Simulation summary

Fr2Ni3Te4 (Fmmm); PET-MAD-S 1.6 (machine-learned potential); bulk modulus: 17 GPa
HfCu4Zn4(110) slab (I4/mmm, No. 139), 11.9 Å film; HSE06 hybrid DFT; electron work function: 4.4 eV
Ca2Sb2O7 (Fd-3m), neutral Ca vacancy, 44-atom cell, from the pure elements; HSE06 hybrid DFT (remark: doubtful: it includes the strain energy of another functional's geometry); formation energy E_f: 8.7 eV
GdNi2O4 (I4_1/a, No. 88), neutral vacant oxygen site, 28-atom cell; HSE06 hybrid DFT; net magnetic moment of the simulation cell (spin only): 34 μ_B; largest atomic spin magnetic moment: 6.946 μ_B